Within GGA-PBEsol, monoclinic Cs4NiO4 (space group C2/m, monoclinic) is found to have a N(E) within ~0.4 eV of E_F of 0.643 states/eV per atom, a DOS spin polarization near E_F of -80.99 % and a largest local magnetic moment (spin contribution) of 0.865 Bohr magnetons.
Within SCAN+rVV10, a H_i^{0} center in tetragonal La2TiIr4Ge3 (space group P-4m2, tetragonal) (supercell size: 30 atoms) is found to have a N(E) within ~0.4 eV of E_F of 0.632 states/eV per atom.
Within rev-vdW-DF2, Br substituting for As (6-fold site) in WAs2 (space group C2/m) (12.5% Br) is found to have a N(E) within ~0.4 eV of E_F of 0.472 states/eV per atom.
A Rh_Ir center (next to 6 Gd and 3 In) in trigonal GdIrIn (space group P31m, trigonal) (substituted fraction x = 1/9) was studied in HSEsol, where its N(E) within ~0.4 eV of E_F equals 0.516 states/eV per atom, its DOS spin polarization near E_F equals 9.45 %, its M_tot per cell equals 64.58 Bohr magnetons and its largest local magnetic moment (spin contribution) equals 7.121 Bohr magnetons.
tetragonal Y2Pt3AlSi4 (space group P-4m2, tetragonal) was studied in r²SCAN+SOC, where its N(E) within ~0.4 eV of E_F equals 0.271 states/eV per atom.
Within r²SCAN-L, orthorhombic HfNb2IrO8 (space group Cmmm, orthorhombic) is found to have a N(E) within ~0.4 eV of E_F of 0.143 states/eV per atom.
A H_i^{0} center in trigonal SrFeCr2O8 (space group P-3m1, trigonal) (supercell size: 36 atoms) was studied in r²SCAN+rVV10, where its N(E) within ~0.4 eV of E_F equals 0.259 states/eV per atom, its DOS spin polarization near E_F equals -78.29 %, its M_tot per cell equals 13.01 Bohr magnetons and its largest local magnetic moment (spin contribution) equals 3.786 Bohr magnetons.
Mo2PtAl9 (space group R3) was studied in HSE, where its N(E) within ~0.4 eV of E_F equals 0.309 states/eV per atom.
Within LDA (VWN), Pd substituting for Rh in Mg5RhAg (space group P4/mmm) (1 in 4) is found to have a N(E) within ~0.4 eV of E_F of 0.416 states/eV per atom.
tetragonal PtPd4Au4 (space group I4/mmm, tetragonal) was studied in r²SCAN, where its N(E) within ~0.4 eV of E_F equals 0.838 states/eV per atom.
Within OFR2, monoclinic Ga5PNAs2Sb (space group Cm, monoclinic) is found to have a N(E) within ~0.4 eV of E_F of 0.063 states/eV per atom.
Within r²SCAN, Sc5Sb3AsS (space group Imm2) is found to have a N(E) within ~0.4 eV of E_F of 0.263 states/eV per atom and an excess enthalpy over a mechanical mixture of Immm Sc5As4S and Immm Sc5Sb4S of 24.86 meV per atom.
A Nb_Ta center (site 5 of 5) in rhombohedral Ta5WTiC7 (space group R3m, rhombohedral) (dopant: Nb, 20%) was studied in SCAN+rVV10, where its N(E) within ~0.4 eV of E_F equals 0.322 states/eV per atom.
A Mg_Y^{0} center in trigonal Mg3Y3IrAgCu (space group P3, trigonal) (supercell size: 27 atoms) was studied in AM05, where its N(E) within ~0.4 eV of E_F equals 0.701 states/eV per atom.
tetragonal Co2CuSi2 (space group P4/mbm, tetragonal) was studied in HSE, where its N(E) within ~0.4 eV of E_F equals 0.211 states/eV per atom.
A Ni_Fe center in tetragonal Co2FeSi (space group P4/mmm, tetragonal) (substituted fraction x = 1/8) was studied in GGA-PBEsol, where its N(E) within ~0.4 eV of E_F equals 0.837 states/eV per atom, its DOS spin polarization near E_F equals -46.23 %, its M_tot per cell equals 38 Bohr magnetons and its largest local magnetic moment (spin contribution) equals 2.732 Bohr magnetons.
rhombohedral CoPdPt2Se6 (space group R-3, rhombohedral) was studied in GGA-PBEsol, where its N(E) within ~0.4 eV of E_F equals 0.447 states/eV per atom, its VRH shear modulus G equals 25.54 GPa, its Young's modulus E in the Hill approximation equals 68.06 GPa, its elastic stiffness coefficient c11 equals 147.2 GPa, its elastic stiffness coefficient c12 equals 68.04 GPa and its elastic stiffness coefficient c13 equals 45.58 GPa.
Pb substituting for Ag in Ag2IrF6 (space group P-31m) (25% Pb) was studied in r²SCAN, where its N(E) within ~0.4 eV of E_F equals 0.596 states/eV per atom, its DOS spin polarization near E_F equals -40.47 %, its M_tot per cell equals 1 Bohr magnetons and its largest local magnetic moment (spin contribution) equals 0.271 Bohr magnetons.
Within HSE, an As_P center in trigonal U2PN2 (space group P-3m1, trigonal) (substituted fraction x = 1/6) (remark: doubtful: the cells may be in different spin or electronic states, so their differences needn't come from the stated change) is found to have a N(E) within ~0.4 eV of E_F of 0.180 states/eV per atom.
Within GGA-PBEsol, Co4NiVS8 (space group R3m) is found to have a N(E) within ~0.4 eV of E_F of 0.516 states/eV per atom, a DOS spin polarization near E_F of -5.88 % and a largest local magnetic moment (spin contribution) of 0.598 Bohr magnetons.
Within r²SCAN, a Cu_Pd center (next to 8 Ag and 4 Pd) in monoclinic Pd4Ag5 (space group C2/m, monoclinic) (substituted fraction x = 1/16) is found to have a N(E) within ~0.4 eV of E_F of 0.348 states/eV per atom.
orthorhombic LaCo3Rh2 (space group Cmmm, orthorhombic) was studied in GGA-PBEsol, where its N(E) within ~0.4 eV of E_F equals 1.553 states/eV per atom, its DOS spin polarization near E_F equals -45.53 % and its largest local magnetic moment (spin contribution) equals 1.577 Bohr magnetons.
A Cu_Ge center (5-fold site) in orthorhombic Ca2Ir4InGe3 (space group C222, orthorhombic) (substituted fraction x = 1/9) was studied in HISS (remark: doubtful: the cells may differ in a second way, such as a distortion that only some of them made, so their differences needn't come from the stated change), where its N(E) within ~0.4 eV of E_F equals 0.271 states/eV per atom.
Sn substituting for In in Ca2Zn2In (space group P4/mbm) (1 in 6) was studied in r²SCAN, where its N(E) within ~0.4 eV of E_F equals 0.549 states/eV per atom.
Within TM, a neutral Y vacancy in YScB4 (space group P6/mmm) (24-atom cell) is found to have a N(E) within ~0.4 eV of E_F of 0.279 states/eV per atom.
Within DFT-LDA, a neutral Si vacancy in V3SiC (space group Pnma) (40-atom cell) is found to have a N(E) within ~0.4 eV of E_F of 0.686 states/eV per atom.
A V_Ti^{0} center in tetragonal TiNi9Si2 (space group P4/mmm, tetragonal) (supercell size: 48 atoms) was studied in DFT-LDA, where its N(E) within ~0.4 eV of E_F equals 0.831 states/eV per atom.
Within MVS, a neutral Pt vacancy in LaPtInGa2 (space group P4/nmm) (30-atom cell) is found to have a N(E) within ~0.4 eV of E_F of 0.393 states/eV per atom.
Within OFR2, tetragonal Sc2PdAg (space group P4/mmm, tetragonal) is found to have a N(E) within ~0.4 eV of E_F of 0.778 states/eV per atom.
A V_Sr^{0} center in monoclinic LiSr2Fe2N3 (space group C2/c, monoclinic) (supercell size: 32 atoms) was studied in GGA-PBEsol, where its N(E) within ~0.4 eV of E_F equals 0.324 states/eV per atom, its DOS spin polarization near E_F equals 3.54 %, its M_tot per cell equals 0.556 Bohr magnetons and its largest local magnetic moment (spin contribution) equals 1.623 Bohr magnetons.
Within MS0, a V_Y^{0} center (site 1 of 3) in tetragonal ordered YIn0.2Al0.8 (space group P4/mmm, tetragonal) (supercell size: 40 atoms) is found to have a N(E) within ~0.4 eV of E_F of 0.488 states/eV per atom.
Within HSE12, a Re_Mn center in tetragonal ScMnGe (space group P4/nmm, tetragonal) (substituted fraction x = 1/8) is found to have a N(E) within ~0.4 eV of E_F of 0.360 states/eV per atom, a DOS spin polarization near E_F of -7.53 %, a M_tot per cell of 25.02 Bohr magnetons and a largest local magnetic moment (spin contribution) of 3.937 Bohr magnetons.